## Zr₂NiS₄ (space group Cm, no. 8)
r2SCAN results
elastic constant (C11): 118 GPa
elastic constant (C12): 49.7 GPa
elastic constant (C13): 48.6 GPa
elastic constant (C22): 177 GPa
elastic constant (C23): 33.6 GPa
elastic constant (C33): 148 GPa

## Al₂CuHf₆ (space group P6̄2m, no. 189)
r2SCAN results
colour CIELAB (L*): 80
colour CIELAB (a*): -2
colour CIELAB (b*): 2
colour CIELAB (C*): 3

## Ba3Au8Ga3 (space group C2/m)
r2SCAN results
mean Bader basin volume (Ba): 24.8 Å³
mean Bader basin volume (Au): 25.8 Å³
mean Bader basin volume (Ga): 16.5 Å³

## CuZr₂Sc (space group I4/mmm, no. 139)
r2SCAN results
permittivity at 633 nm (ε1): -6.0
permittivity at 633 nm (ε2): 17

## Mo₂YSiC (space group Cmcm, no. 63)
r2SCAN results
volume: 16 Å³/atom

## GaCu₂BiSe₄ (space group I4̄2m, no. 121)
r²SCAN+rVV10 results
nearest neighbours (Cu–Se): 2.42 Å
nearest neighbours (Ga–Se): 2.42 Å
nearest neighbours (Bi–Se): 2.83 Å

## Zn₃RaFr₂F₁₂ (space group R3̄m, no. 166)
r2SCAN results
magnetic moment: 0.1 μB/atom

## TaPbSbO₆ (space group P3̄1c, no. 163)
r2SCAN results
r2SCAN gap without the coupling: 2.19 eV

## Cr₂Sc₄Si₃C₃ (space group C2/c, no. 15)
r2SCAN results
largest spin moment within a sphere: 1.33 μB
best other order less best altermagnet: -37 meV per magnetic atom

## InCa₃Cs₄Cl₁₂ (space group Im3̄m, no. 229)
r²SCAN+rVV10 results
formation energy: -2.4 eV/atom

## In₂Bi₂Se₅ (space group P3̄m1, no. 164)
r²SCAN+rVV10 results
colour CIELAB (L*): 75
colour CIELAB (a*): 1
colour CIELAB (b*): 0.00
colour CIELAB (C*): 1

## CaH₆S₄O₁₆ (space group P1̄, no. 2)
r²SCAN+rVV10 results
distance to the next valence band: 0.04 eV